Calculated properties

Task: estimate the r²SCAN result for La2Co5Ga4 (Fmmm).
Answer: La local moment -0.08 Bohr magnetons

Task: estimate the r²SCAN result for Sc4C2SbS (P-6m2).
Answer: Fermi-level density of states 0.16 per eV per atom

Q: What does r2SCAN+rVV10 give for AuBa₃P (No. 11)?
A: The L* is 61, the CIE 1976 a* coordinate is -4, the CIELAB b* is -5 and the C* is 7.

Q: What does HSE06 give for NpOCl (No. 166)?
A: The calculated minimum direct band gap is 2.42 eV.